crystal & case & theory & remark & log10 of the per-bond transition state theory rate in s⁻¹ at 80 °C in 1 M etchant \\
\hline
Si–H oxidation reaction between Si(OH)F$_{2}$-H and H$_{2}$O$_{2}$ in water & 3 more waters included explicitly, 1 mol dm⁻³ etchant, oxidation proceeds stepwise & DLPNO-CCSD(T)/CBS//B3LYP-D4 plus ωB97M-V/SMD solvation & this method missed its lab check; the change with temperature is unreliable & -3.5 \\